## Mo on the Ni sublattice at the Σ9 (221)[1-10] symmetric tilt GB of CsCl-ordered NiAl, substituting on the most compressed Ni site, one solute atom per 0.74 nm²
r²SCAN results
remark: not checked against measurements
bulk-to-segregation-site energy difference for the solute, substitutional in bulk NiAl as reference (negative = exothermic segregation): 0.67 eV